Computed values

Task: estimate the DFT (r2SCAN) result for TaNbCN (11-20) in P3m1 (7.5 Å film).
Answer: surface energy 3.11 J m-2

Q: What does DFT-PBEsol give for the (010) face of Ni-Cu compound NiCu2 in Immm (3.6 Å film) (remark: doubtful: it includes the strain energy of another functional's geometry)?
A: The surface energy is 2.40 J m-2.